Task: estimate the PET-OMat-S (machine-learned potential) result for B2LaN2Sb2Y (space group P4mm).
Answer: lowest zone-center optical phonon frequency (negative if imaginary) -180.6 cm-1

Task: estimate the SevenNet-0+D3(BJ) (machine-learned potential) result for K2Mg2Si2O7 (space group P-31m) (at 1.5 GPa).
Answer: lowest zone-center optical phonon frequency (negative if imaginary) 140.0 cm-1

Q: What does r2SCAN give for La2N4W (space group Fddd)?
A: The lowest zone-center optical phonon frequency (negative if imaginary) is 62.02 cm-1, the average high-frequency dielectric constant is 6.476 and the polarization-averaged long-wavelength refractive index is 2.545.

Task: estimate the r2SCAN result for As2Be2GeSb2Sn (space group C2).
Answer: lowest zone-center optical phonon frequency (negative if imaginary) 75.32 cm-1

Q: What does PBEsol give for AlCaGa2Zn (space group I-4m2) (biaxial ε∥ = -1.5%, (001) plane)?
A: The lowest zone-center optical phonon frequency (negative if imaginary) is 92.48 cm-1.

Task: estimate the PBEsol result for AuPtTi (space group P4/nmm).
Answer: lowest zone-center optical phonon frequency (negative if imaginary) 66.83 cm-1

Task: estimate the HSE06 result for TlK4CuO2S (space group P4/mmm).
Answer: lowest zone-center optical phonon frequency (negative if imaginary) -51.20 cm-1

Q: What does N12 give for TaNb3As2P2 (space group Cm)?
A: The lowest zone-center optical phonon frequency (negative if imaginary) is 140.4 cm-1.

Task: estimate the CHGNet 0.3.0 (machine-learned potential) result for Pb3SnSe4 (space group R-3m) (-2% biaxial strain in the (0001) plane).
Answer: lowest zone-center optical phonon frequency (negative if imaginary) 17.59 cm-1

Task: estimate the PBEsol result for S2Se4TeZn7 (space group Cm).
Answer: lowest zone-center optical phonon frequency (negative if imaginary) 38.84 cm-1

Task: estimate the PBEsol result for Cs2Pd2RbS4Tl (space group Cm) (+2.25% [001]/[010] shear strain).
Answer: lowest zone-center optical phonon frequency (negative if imaginary) 32.93 cm-1

Q: What does r2SCAN give for InAl2As3 (space group Imm2)?
A: The lowest zone-center optical phonon frequency (negative if imaginary) is 71.62 cm-1, the average lattice thermal conductivity at 300 K is 26.80 W m⁻¹ K⁻¹ and the orientation-averaged phonon thermal conductivity at 300 K for isotopically pure material is 26.86 W m⁻¹ K⁻¹.

Task: estimate the LDA result for KYO2 (space group P63/mmc).
Answer: lowest zone-center optical phonon frequency (negative if imaginary) 56.80 cm-1, average high-frequency dielectric constant 3.664, polarization-averaged long-wavelength refractive index 1.914 and birefringence (ne − no) -0.144

Q: What does r2SCAN give for Co2Sb2VW (space group P-4m2)?
A: The lowest zone-center optical phonon frequency (negative if imaginary) is -179.0 cm-1.

Q: What does PBEsol give for open-framework Si (Si24) (+2.25% [010]/[001] shear strain)?
A: The lowest zone-center optical phonon frequency (negative if imaginary) is 54.76 cm-1.

Q: What does PBEsol give for AlGa3N2Sb2 (space group R3m)?
A: The lowest zone-center optical phonon frequency (negative if imaginary) is 26.60 cm-1.

Q: What does HSE06+D3(BJ) give for BiSbOS2 (space group P4/nmm)?
A: The lowest zone-center optical phonon frequency (negative if imaginary) is -174.0 cm-1.

Task: estimate the PBEsol result for ordered BeS0.5Se0.5 (space group I-42d) (under an applied pressure of 12 GPa).
Answer: lowest zone-center optical phonon frequency (negative if imaginary) 153.1 cm-1, average high-frequency dielectric constant 6.020, polarization-averaged long-wavelength refractive index 2.454 and birefringence (ne − no) 0.001

Q: What does PET-OMAD-S+D3(BJ) (machine-learned potential) give for SeOF2 (space group Pca21) (at 2 GPa)?
A: The lowest zone-center optical phonon frequency (negative if imaginary) is 45.70 cm-1.

Task: estimate the HSE12s result for InLiMoOs (space group F-43m).
Answer: lowest zone-center optical phonon frequency (negative if imaginary) 144.5 cm-1

Task: estimate the HSE12 result for B19 PdTi (space group Pmma).
Answer: lowest zone-center optical phonon frequency (negative if imaginary) 81.46 cm-1

Q: What does PBEsol give for N2WZn (space group P63mc)?
A: The lowest zone-center optical phonon frequency (negative if imaginary) is 51.05 cm-1.

Task: estimate the PBEsol result for Al4Ga (space group I4/m).
Answer: lowest zone-center optical phonon frequency (negative if imaginary) 138.6 cm-1

Q: What does LDA give for NbIrCo (space group P63/mmc)?
A: The lowest zone-center optical phonon frequency (negative if imaginary) is 109.6 cm-1.